Relaxed structures from a DFT study of interstitial Li at the P core of the 30° Shockley partial in GaP (F-43m)

They can include metastable forms and reference structures, such as a clean host or a free molecule. Learned potentials proposed many of the starting structures, and made any amorphous part.

The defect in the dipole's cell (Ga288LiP288, charge -2, net moment 1 μB), relaxed in r2SCAN:
577
Lattice="20.6184 -18.908 0.9328 19.5518 18.908 -0.8187 0 0 15.4207" pbc="T T T"
P 12.024 9.048 -0.339
Ga 27.635 9.857 -0.283
P 16.544 5.896 -0.174
Ga 25.451 6.683 -0.2
P 18.75 9.034 -0.156
P 25.425 9.039 -0.205
Ga 14.267 9.825 -0.222
Ga 20.978 9.819 -0.151
P 14.288 12.191 -0.196
Ga 16.602 3.534 -0.111
Ga 23.294 3.532 -0.095
P 23.234 5.891 -0.147
Ga 18.773 6.674 -0.144
P 20.981 12.178 -0.117
Ga 16.531 12.969 -0.125
Ga 23.207 12.967 -0.146
P 23.236 15.324 -0.071
Ga 14.539 0.386 0.023
P 16.586 15.329 -0.04
Ga 18.828 16.128 -0.012
P 12.352 -0.408 0.08
Ga 12.441 -2.767 0.223
Ga 25.828 -2.749 0.228
P 28.172 -6.67 0.393
Ga 10.295 -5.923 0.4
P 10.256 -3.584 0.372
P 30.426 -3.448 0.388
Ga 30.411 -5.835 0.483
P 8.078 -6.712 0.564
Ga 5.905 -2.775 0.709
Ga 32.693 -2.7 0.826
Ga 3.819 0.399 0.945
P 5.974 -0.422 0.998
P 39.609 -0.411 1.077
Ga 37.419 0.396 1.126
P 32.864 -0.354 1.226
P 4.079 2.761 1.186
Ga 6.356 3.526 1.312
Ga 33.169 3.606 1.441
P 6.399 5.898 1.364
P 33.207 5.955 1.473
Ga 8.655 6.659 1.514
P 10.988 2.693 1.649
P 30.957 2.889 1.607
Ga 28.766 6.739 1.604
P 28.751 9.082 1.62
Ga 10.9 9.86 1.563
Ga 13.209 3.519 1.738
P 13.17 5.889 1.663
P 26.568 5.904 1.719
Ga 15.405 6.674 1.738
P 15.392 9.039 1.718
Ga 24.31 9.816 1.733
P 9.071 -0.538 1.812
P 17.735 2.745 1.835
P 24.412 2.746 1.836
Ga 19.954 3.527 1.846
Ga 26.62 3.543 1.773
P 19.894 5.887 1.79
Ga 22.116 6.671 1.781
P 22.088 9.028 1.772
Ga 17.628 9.819 1.769
P 17.641 12.181 1.803
P 24.305 12.167 1.764
Ga 19.874 12.968 1.821
P 28.886 -0.392 1.88
Ga 24.537 0.387 1.934
P 19.919 15.329 1.902
Ga 22.152 16.128 1.881
P 15.647 -0.399 1.979
P 22.328 -0.408 1.968
Ga 11.169 0.336 1.99
Ga 17.854 0.386 1.961
P 18.012 -16.143 2.126
Ga 20.24 -15.348 2.104
P 20.237 -3.549 2.098
Ga 15.759 -2.757 2.099
Ga 22.459 -2.766 2.107
P 20.304 -12.986 2.174
Ga 15.871 -12.179 2.22
Ga 22.539 -12.204 2.196
P 15.874 -9.825 2.236
P 22.558 -9.84 2.213
Ga 18.095 -9.045 2.201
P 18.072 -6.688 2.176
P 24.784 -6.694 2.227
Ga 13.607 -5.903 2.227
Ga 20.295 -5.908 2.17
P 13.555 -3.549 2.161
P 26.975 -3.538 2.199
Ga 29.205 -2.71 2.239
Ga 30.937 0.631 2.239
Ga 24.795 -9.058 2.266
Ga 11.419 -9.044 2.334
P 11.396 -6.695 2.329
Ga 27.019 -5.9 2.294
Ga 9.165 -2.769 2.334
P 29.287 -9.864 2.401
P 31.535 -6.666 2.445
Ga 6.97 -5.948 2.517
P 6.98 -3.614 2.586
Ga 33.787 -5.911 2.653
P 33.835 -3.548 2.736
Ga 36.1 -2.779 2.828
P 2.714 -0.409 2.854
Ga 0.526 0.397 2.919
Ga 7.267 0.359 2.905
P 36.321 -0.42 3.033
Ga 34.135 0.363 3.127
P 7.497 2.718 3.24
P 34.252 2.753 3.326
Ga 32.1 6.739 3.413
Ga 9.781 3.449 3.5
Ga 29.891 3.703 3.545
P 9.783 5.844 3.472
P 29.864 6.025 3.534
P 12.021 9.046 3.516
Ga 12.02 6.663 3.565
Ga 14.263 9.827 3.634
Ga 27.641 9.836 3.571
P 14.367 2.738 3.697
P 27.733 2.759 3.694
Ga 16.593 3.527 3.743
P 16.538 5.889 3.68
P 23.237 5.888 3.706
Ga 18.768 6.67 3.711
Ga 25.453 6.683 3.653
P 18.747 9.03 3.698
P 25.424 9.037 3.65
Ga 20.975 9.816 3.703
P 14.28 12.195 3.66
P 20.982 12.175 3.737
Ga 16.523 12.969 3.733
Ga 23.21 12.963 3.708
Ga 27.803 0.375 3.823
P 21.081 2.74 3.782
Ga 23.293 3.529 3.759
P 16.572 15.33 3.823
P 23.246 15.32 3.78
Ga 18.813 16.126 3.843
P 12.311 -0.422 3.941
P 18.996 -0.404 3.892
P 25.609 -0.407 3.9
Ga 14.508 0.379 3.895
Ga 21.203 0.382 3.882
P 21.338 -16.143 4.026
Ga 23.585 -15.354 4.049
P 16.893 -3.546 4.029
Ga 19.106 -2.761 4.011
Ga 16.909 -15.348 4.071
P 16.97 -12.984 4.133
P 23.653 -12.99 4.127
Ga 19.194 -12.2 4.109
P 19.208 -9.837 4.128
Ga 21.438 -9.059 4.138
P 14.734 -6.689 4.146
P 21.418 -6.698 4.109
Ga 16.949 -5.902 4.1
Ga 23.649 -5.918 4.141
P 23.592 -3.557 4.059
Ga 12.436 -2.774 4.095
Ga 25.819 -2.758 4.092
Ga 25.9 -12.212 4.211
P 12.543 -9.825 4.242
P 25.924 -9.841 4.21
Ga 14.759 -9.04 4.169
P 28.175 -6.671 4.248
P 30.439 -3.446 4.239
Ga 28.168 -9.052 4.305
Ga 10.286 -5.923 4.278
Ga 30.415 -5.835 4.336
P 10.246 -3.578 4.262
P 8.076 -6.731 4.42
Ga 5.924 -2.792 4.552
Ga 32.728 -2.733 4.67
P 6.064 -0.431 4.749
Ga 31.004 0.627 4.72
Ga 3.88 0.383 4.77
P 39.561 -0.411 4.933
Ga 37.368 0.397 5.002
P 4.093 2.747 5.034
P 33.051 -0.412 5.075
Ga 6.363 3.521 5.147
P 6.403 5.89 5.214
Ga 33.188 3.613 5.272
P 33.212 5.959 5.32
P 30.991 2.872 5.423
Ga 8.657 6.652 5.369
Ga 10.899 9.858 5.418
P 10.969 2.687 5.491
P 13.163 5.879 5.518
Ga 28.761 6.743 5.488
P 28.749 9.081 5.491
Ga 13.202 3.506 5.59
Ga 26.611 3.545 5.61
P 19.894 5.885 5.644
P 26.563 5.905 5.576
Ga 15.4 6.667 5.592
Ga 22.116 6.669 5.634
P 15.388 9.032 5.57
P 22.085 9.025 5.626
Ga 17.625 9.812 5.622
Ga 24.307 9.81 5.589
P 24.298 12.16 5.623
P 29.063 -0.342 5.726
P 17.737 2.744 5.687
P 24.405 2.745 5.692
Ga 19.955 3.526 5.699
P 17.638 12.173 5.655
Ga 19.87 12.96 5.672
P 19.911 15.319 5.749
Ga 22.143 16.109 5.723
P 15.679 -0.405 5.816
P 22.306 -0.411 5.833
Ga 17.876 0.385 5.805
Ga 24.506 0.386 5.811
Ga 11.165 0.341 5.855
P 18.003 -16.143 5.987
Ga 20.236 -15.35 5.965
P 20.303 -12.987 6.033
P 18.069 -6.687 6.032
Ga 20.291 -5.908 6.025
P 13.575 -3.566 6.01
P 20.232 -3.55 5.954
Ga 15.773 -2.763 5.95
Ga 22.453 -2.767 5.964
Ga 15.874 -12.176 6.072
Ga 22.542 -12.212 6.059
P 15.873 -9.822 6.09
P 22.561 -9.846 6.073
Ga 24.801 -9.067 6.13
Ga 18.094 -9.044 6.056
P 24.792 -6.697 6.086
Ga 13.616 -5.917 6.08
Ga 27.028 -5.891 6.149
P 26.996 -3.523 6.051
Ga 29.233 -2.679 6.087
Ga 11.427 -9.072 6.185
P 11.413 -6.734 6.174
P 29.287 -9.87 6.257
P 31.532 -6.667 6.302
Ga 9.174 -2.876 6.258
Ga 6.965 -5.965 6.37
P 6.964 -3.635 6.447
Ga 33.782 -5.91 6.518
P 33.823 -3.546 6.614
P 9.194 -0.597 6.65
P 2.688 -0.428 6.636
Ga 36.084 -2.767 6.694
Ga 7.087 0.34 6.75
Ga 0.518 0.396 6.741
P 36.257 -0.403 6.926
Ga 34.051 0.423 7.047
P 7.495 2.686 7.072
P 34.236 2.789 7.191
P 9.781 5.827 7.327
Ga 32.098 6.721 7.27
Ga 9.787 3.426 7.364
Ga 29.896 3.594 7.381
P 29.88 5.949 7.382
Ga 12.017 6.657 7.42
P 12.02 9.04 7.37
Ga 27.631 9.844 7.431
P 14.376 2.736 7.548
P 27.713 2.772 7.54
P 16.54 5.891 7.533
Ga 25.449 6.677 7.511
P 25.42 9.032 7.507
Ga 14.264 9.82 7.488
P 14.285 12.187 7.513
Ga 27.877 0.42 7.618
P 21.08 2.74 7.639
Ga 16.597 3.53 7.595
Ga 23.294 3.53 7.615
P 23.232 5.888 7.563
Ga 18.769 6.67 7.565
P 18.745 9.029 7.553
Ga 20.972 9.812 7.558
P 20.972 12.169 7.592
Ga 16.528 12.966 7.585
Ga 23.196 12.959 7.564
P 23.218 15.31 7.634
P 25.665 -0.396 7.727
Ga 14.575 0.377 7.734
Ga 21.192 0.381 7.746
P 16.583 15.327 7.669
Ga 18.825 16.124 7.695
P 12.406 -0.43 7.761
P 18.988 -0.404 7.755
P 21.349 -16.149 7.882
Ga 23.606 -15.379 7.902
Ga 16.906 -15.343 7.931
P 16.893 -3.548 7.889
P 23.598 -3.55 7.911
Ga 12.46 -2.789 7.938
Ga 19.105 -2.762 7.869
Ga 25.827 -2.75 7.939
P 16.966 -12.98 7.99
P 23.662 -13.011 7.99
Ga 19.191 -12.197 7.965
P 19.207 -9.835 7.983
Ga 21.436 -9.055 7.991
Ga 14.755 -9.048 8.027
P 14.733 -6.694 8.006
P 21.42 -6.693 7.962
Ga 16.947 -5.905 7.957
Ga 23.651 -5.912 7.992
Ga 25.916 -12.251 8.08
P 25.93 -9.869 8.074
P 12.54 -9.84 8.103
P 28.171 -6.677 8.104
Ga 10.315 -6.013 8.134
P 10.31 -3.702 8.117
P 30.425 -3.451 8.099
Ga 28.167 -9.059 8.16
Ga 30.41 -5.838 8.193
P 8.075 -6.729 8.281
Ga 5.875 -2.771 8.383
Ga 32.693 -2.702 8.537
P 6 -0.458 8.632
Ga 3.822 0.298 8.553
P 39.609 -0.415 8.781
Ga 37.42 0.395 8.834
P 32.865 -0.355 8.939
P 4.106 2.704 8.913
Ga 6.422 3.445 9.018
P 6.423 5.835 9.098
Ga 33.168 3.605 9.153
P 33.206 5.953 9.185
Ga 8.666 6.647 9.225
P 10.993 2.672 9.349
P 30.956 2.887 9.318
Ga 28.765 6.734 9.317
P 28.751 9.075 9.335
Ga 10.901 9.856 9.272
Ga 13.212 3.511 9.44
P 13.171 5.884 9.371
P 26.566 5.901 9.431
Ga 15.406 6.671 9.447
P 15.392 9.037 9.427
Ga 24.309 9.817 9.443
P 9.084 -0.565 9.501
P 17.736 2.746 9.542
P 24.411 2.745 9.547
Ga 26.619 3.541 9.485
P 19.894 5.887 9.5
Ga 22.116 6.672 9.491
P 22.087 9.028 9.482
Ga 17.627 9.818 9.478
P 17.639 12.18 9.513
P 24.302 12.168 9.474
Ga 19.872 12.966 9.53
P 28.887 -0.393 9.591
Ga 24.536 0.386 9.645
Ga 19.955 3.528 9.554
P 19.913 15.327 9.611
Ga 22.144 16.125 9.587
P 15.678 -0.403 9.687
P 22.327 -0.407 9.68
Ga 11.223 0.3 9.651
Ga 17.874 0.388 9.672
P 18.011 -16.144 9.837
Ga 20.239 -15.348 9.815
P 20.236 -3.548 9.81
Ga 15.775 -2.761 9.811
Ga 22.458 -2.765 9.817
P 20.303 -12.987 9.885
Ga 15.869 -12.18 9.931
Ga 22.539 -12.208 9.907
P 15.872 -9.825 9.948
P 22.558 -9.844 9.923
Ga 18.093 -9.044 9.912
P 18.071 -6.687 9.888
P 24.784 -6.701 9.938
Ga 13.618 -5.914 9.94
Ga 20.293 -5.906 9.88
P 13.575 -3.56 9.873
P 26.974 -3.54 9.909
Ga 29.205 -2.711 9.949
Ga 24.796 -9.067 9.977
Ga 27.018 -5.903 10.004
Ga 9.183 -2.836 10.002
Ga 30.938 0.629 9.951
P 29.287 -9.874 10.111
Ga 11.431 -9.082 10.053
P 11.421 -6.746 10.055
P 31.535 -6.669 10.155
Ga 6.965 -5.936 10.227
P 6.966 -3.601 10.278
Ga 33.787 -5.912 10.363
P 33.836 -3.549 10.446
Ga 36.102 -2.78 10.539
P 2.724 -0.409 10.544
Li 5.62 1.061 10.522
Ga 0.534 0.395 10.617
P 36.328 -0.42 10.746
Ga 34.14 0.362 10.84
P 34.251 2.752 11.037
P 7.614 2.66 11.053
Ga 32.102 6.733 11.132
Ga 9.863 3.486 11.229
P 9.808 5.866 11.186
P 29.864 6.023 11.246
P 12.029 9.057 11.226
Ga 29.891 3.701 11.257
Ga 12.041 6.68 11.275
Ga 14.27 9.834 11.344
Ga 27.639 9.843 11.282
Ga 8.05 0.236 11.424
P 14.374 2.745 11.405
P 27.732 2.758 11.405
P 16.542 5.893 11.39
P 23.237 5.89 11.417
Ga 18.771 6.672 11.42
Ga 25.453 6.685 11.364
P 18.749 9.033 11.408
P 25.424 9.039 11.36
Ga 20.977 9.818 11.413
P 14.284 12.201 11.371
P 20.981 12.177 11.447
Ga 16.527 12.973 11.444
Ga 23.207 12.966 11.417
Ga 27.803 0.375 11.534
P 21.081 2.742 11.493
Ga 16.598 3.531 11.451
Ga 23.293 3.53 11.469
P 16.577 15.334 11.535
P 23.234 15.324 11.489
P 12.346 -0.418 11.628
P 18.998 -0.402 11.611
P 25.609 -0.407 11.611
Ga 14.536 0.385 11.588
Ga 21.205 0.383 11.596
Ga 18.819 16.129 11.555
P 21.343 -16.144 11.734
P 16.898 -3.545 11.746
Ga 19.109 -2.76 11.725
Ga 23.591 -15.358 11.755
Ga 16.907 -15.349 11.781
P 16.968 -12.985 11.844
P 23.657 -12.994 11.834
Ga 19.191 -12.198 11.818
P 19.206 -9.836 11.838
Ga 21.435 -9.056 11.844
P 21.417 -6.695 11.817
Ga 16.952 -5.902 11.814
Ga 23.648 -5.915 11.847
P 23.591 -3.555 11.768
Ga 12.451 -2.774 11.795
Ga 25.818 -2.758 11.802
Ga 25.909 -12.232 11.923
P 25.929 -9.855 11.917
Ga 14.76 -9.041 11.884
P 14.738 -6.689 11.864
P 10.267 -3.605 11.937
P 30.44 -3.447 11.949
P 12.548 -9.834 11.968
Ga 28.17 -9.056 12.014
P 28.175 -6.674 11.957
Ga 10.295 -5.946 11.975
Ga 30.415 -5.836 12.046
P 8.075 -6.721 12.129
Ga 5.903 -2.778 12.249
Ga 32.729 -2.734 12.38
Ga 31.006 0.626 12.432
Ga 3.811 0.383 12.531
P 6.011 -0.424 12.554
P 39.583 -0.408 12.646
Ga 37.383 0.395 12.714
P 4.106 2.758 12.745
P 33.053 -0.413 12.785
Ga 6.407 3.522 12.897
P 6.41 5.893 12.934
Ga 33.189 3.611 12.985
P 33.214 5.957 13.037
P 30.992 2.871 13.134
Ga 8.665 6.659 13.083
Ga 10.903 9.862 13.129
P 11.013 2.723 13.225
P 13.179 5.901 13.23
Ga 28.762 6.746 13.198
P 28.75 9.087 13.2
Ga 13.236 3.535 13.309
Ga 26.612 3.547 13.32
P 26.563 5.908 13.286
Ga 15.414 6.68 13.304
Ga 22.119 6.673 13.345
P 15.396 9.043 13.282
P 22.09 9.031 13.337
Ga 17.632 9.82 13.334
Ga 24.312 9.82 13.299
P 24.305 12.174 13.33
P 29.064 -0.342 13.437
P 17.736 2.747 13.399
P 24.405 2.746 13.403
Ga 19.956 3.529 13.41
P 19.896 5.889 13.355
P 17.644 12.18 13.367
Ga 19.876 12.967 13.384
Ga 22.152 16.118 13.442
P 9.084 -0.454 13.5
P 15.666 -0.399 13.532
P 22.306 -0.409 13.546
Ga 17.868 0.388 13.52
Ga 24.506 0.387 13.523
P 19.919 15.327 13.463
Ga 11.247 0.379 13.552
P 18.003 -16.143 13.695
Ga 20.234 -15.348 13.67
P 20.301 -12.985 13.739
P 18.07 -6.686 13.745
Ga 20.292 -5.907 13.736
P 13.569 -3.554 13.725
P 20.233 -3.549 13.668
Ga 15.77 -2.757 13.662
Ga 22.454 -2.766 13.675
Ga 15.875 -12.176 13.784
Ga 22.537 -12.203 13.76
P 15.875 -9.822 13.804
P 22.56 -9.838 13.776
Ga 24.799 -9.059 13.829
Ga 18.095 -9.043 13.768
P 24.791 -6.691 13.79
Ga 13.614 -5.908 13.792
P 26.997 -3.522 13.761
Ga 29.234 -2.679 13.797
Ga 11.424 -9.059 13.903
P 11.409 -6.715 13.891
Ga 27.028 -5.89 13.857
Ga 9.155 -2.795 13.861
P 29.29 -9.865 13.968
P 31.534 -6.664 14.013
Ga 6.971 -5.937 14.081
P 6.963 -3.594 14.149
Ga 33.785 -5.908 14.228
P 33.825 -3.544 14.325
Ga 36.087 -2.766 14.405
P 2.712 -0.418 14.424
Ga 0.529 0.4 14.466
P 36.262 -0.402 14.635
Ga 7.193 0.353 14.606
Ga 34.055 0.422 14.757
P 7.504 2.716 14.843
P 34.239 2.787 14.902
P 9.786 5.843 15.042
Ga 32.097 6.728 14.983
Ga 9.796 3.446 15.09
Ga 29.897 3.596 15.091
P 29.88 5.952 15.091
Ga 12.023 6.667 15.133
Ga 27.878 0.421 15.327
P 14.38 2.747 15.267
P 27.714 2.774 15.25
P 25.666 -0.395 15.437
P 21.08 2.741 15.35
P 18.98 -0.403 15.469
Ga 21.188 0.382 15.458
P 21.346 -16.141 15.584
Ga 16.908 -15.344 15.641
Ga 23.594 -15.35 15.613
P 16.888 -3.544 15.602
P 23.6 -3.549 15.62
Ga 19.101 -2.761 15.581
P 16.968 -12.981 15.7
P 23.656 -12.986 15.687
Ga 19.193 -12.197 15.675
P 19.209 -9.835 15.693
Ga 21.438 -9.054 15.7
Ga 14.755 -9.042 15.738
P 14.729 -6.688 15.718
P 21.422 -6.692 15.672
Ga 16.945 -5.902 15.669
Ga 23.653 -5.91 15.701
Ga 25.904 -12.212 15.777
P 12.537 -9.828 15.818
P 25.925 -9.841 15.773
Ga 28.168 -9.05 15.869
